First-principles data

According to GFN1-xTB (tight binding), AsIn ((111) in-plane biaxial strain of -1.2%) has an elastic strain energy of 1.914 meV/atom and an average of the two in-plane principal stresses (tension taken as positive) of -0.922 GPa.
At the rev-vdW-DF2 level, As₂Ge₂Te₅ (P3̄m1, No. 164) ((0001) in-plane biaxial strain of -2%) shows an elastic strain energy of 6.344 meV/atom and an average of the two in-plane principal stresses (tension taken as positive) of -1.850 GPa.
At the PET-MAD-S 1.6 (machine-learned potential) level, Bi₂HfSb₂Sr (Aem2, No. 39) ((100) plane strained biaxially by +3%, remaining dimensions unchanged) shows an elastic strain energy of 20.39 meV/atom and an average of the two in-plane principal stresses (tension taken as positive) of 3.353 GPa.
According to PET-OMat-S (machine-learned potential), HfZr3N4 (R-3m) (-2.25% uniaxial strain along [0001]) has an elastic strain energy of 5.061 meV/atom and a uniaxial tensile stress (negative in compression) of -6.035 GPa.
According to GGA-PBEsol, CuPt-ordered In₀.₅Ga₀.₅Sb (+2% strain along the [112̄0] axis, no transverse cell relaxation) has an elastic strain energy of 2.989 meV/atom and a uniaxial tensile stress (negative in compression) of 1.493 GPa.
According to PET-OMat-S (machine-learned potential), D022 NbPd3 (I4/mmm) (-0.8% biaxial strain in the (100) plane) has an elastic strain energy of 1.539 meV/atom and an average of the two in-plane principal stresses (tension taken as positive) of -1.900 GPa.
According to r2SCAN meta-GGA, ordered CuGa₀.₅In₀.₅Se₂ (I4̄, No. 82) ((001) plane strained biaxially by +2.4%, remaining dimensions unchanged) (remark: doubtful: it includes the strain energy of another functional's geometry) has an elastic strain energy of 3.244 meV/atom.
At the GGA-PBEsol level, Ba₂In₂O₅ (Ima2, No. 46) (uniaxially strained by -0.75% along [100]) shows an elastic strain energy of 0.278 meV/atom and a uniaxial tensile stress (negative in compression) of -0.661 GPa.